θ-aluminium oxide, vacant Al site neighboring a vacant O site, charge 0, spin 1/2, on the Al site with 4 O at a mean 1.77 Å and the O site with 3 Al at a mean 1.83 Å, about Cs symmetry, nucleus: O with 4 Al at 1.81 to 2.03 Å, 2.61 Å from the atom with the most spin, mean of 2 alike / r2SCAN on HSE06 geometries (remark: in a test radical the isotropic part was over 25% off the all-electron value) / isotropic hyperfine parameter a for ¹⁷O: -8.78 MHz / ¹⁷O anisotropic hfi parameter (A∥ − a)/2: -6.36 MHz